Task: estimate the LDA result for the point defect Pb<sub>In</sub> (site 2 of 2) in In<sub>2</sub>Al<sub>2</sub>BAs<sub>5</sub> (R3m, #160) (substitution level 1/8) (remark: doubtful: it includes the strain energy of another functional's geometry).
Answer: substitution energy 1.3 eV

Task: estimate the SCAN+rVV10 result for the point defect Bi<sub>Te</sub> in SnTeS<sub>4</sub> (Pmn2<sub>1</sub>, #31) (substitution level 1/4).
Answer: substitution energy 0.0 eV

Q: What does AM05 give for the point defect V<sub>Al</sub><sup>0</sup> (site 7 of 7) in Al<sub>7</sub>As<sub>2</sub>Sb<sub>5</sub> (Cm, #8) (supercell size: 42 atoms, reference: pure elements) (remark: doubtful: it includes the strain energy of another functional's geometry)?
A: The defect formation energy is 2.3 eV.

Task: estimate the PBEsol result for a (110) slab of Mg<sub>2</sub>Sc<sub>2</sub>MnS<sub>6</sub> (C2/m, #12) (5.2 Å slab).
Answer: computed band gap 0.6 eV

Q: What does PBEsol give for the point defect Zn<sub>In</sub> in MgCu<sub>4</sub>In (F-43m, #216) (substitution level 1/4)?
A: The substitution energy is 0.4 eV.

Task: estimate the r2SCAN result for Mg substituting for Sn in Mn3GeSn2 (P6/mmm) (1 in 12).
Answer: density of states within about 0.4 eV of the Fermi level 0.490 states/eV per atom, spin polarisation near the Fermi level -32.31 % and largest spin moment on one atom 2.854 μB

Q: What does r²SCAN+D3(BJ)-ATM give for AgZn4 (I4/m)?
A: The volume is 14 Å³ per atom.

Task: estimate the MEAM (force field) result for a (100) slab of MnFe<sub>2</sub>Ni (I4/mmm, #139) (3.5 Å slab).
Answer: surface energy 2.0 J/m²

Task: estimate the LDA result for a (0001) slab of CdSb<sub>2</sub> (P-3m1, #164) (21.9 Å slab) (remark: doubtful: it includes the strain energy of another functional's geometry).
Answer: surface energy 0.9 J/m²

Task: estimate the HSE06 result for the point defect Ga<sub>Sc</sub><sup>0</sup> in Sc<sub>2</sub>CuGa<sub>2</sub> (P4/mbm, #127) (30 atoms per supercell).
Answer: density of states within about 0.4 eV of the Fermi level 0.467 states/eV per atom

Q: What does HSE06 give for a (001) slab of CsMoO<sub>3</sub> (P2<sub>1</sub>/m, #11) (14.2 Å slab)?
A: The ionization potential is 4.2 eV.

Task: estimate the r2SCAN result for substitutional Ca on the Na site in Fr2NaRhF6 (Fm-3m, No. 225) (1 of 4 replaced).
Answer: net spin moment of the cell 1 μB and largest spin moment on one atom 0.268 μB